First-principles data

crystal  space group  system  functional  result
silver germanide (Ag₈Ge)  -  (100)-oriented film, about 9 Å thick, with Au for the outermost Ag  PBEsol  avg. NN distance rNN 2.736 Å; geometric thickness (center to center of the outermost atoms) 7.007 Å; nearest-neighbour separation between a substitutional atom and the host film 2.625 Å
Pd₂PTe₃  P3̄m1  -  r²SCAN-L  computed Eg 0.00 eV